## Al5Be20Mn3Ni2 [C2]
PBEsol results
enthalpy of formation: -0.2 eV atom⁻¹

## CrNb6O4 [I4mm], element: O
r2SCAN results
binding energy E_b of the least strongly bound oxygen atom: 5.71 eV
partial atomic volume of the most easily extracted oxygen atom: -0.2 Å³
change in net cell magnetisation due to a single neutral O vacancy: 0.02 μ_B